Simulation summary

| formula | symmetry | system | functional | density of states within about 0.4 eV of the Fermi energy [states/eV per atom] |
|---|---|---|---|---|
| SrCaAuSi3 | Fmmm | As substituting for Si (site 1 of 2), 1 in 12 | AM05 | 0.253 |
| V4Ni5 | I4/mmm, No. 139 | substitutional Cu impurity at the Ni site (Cu_{Ni}) (next to 8 Ni and 4 V), substituted fraction x = 1/15 | HISS | 0.569 |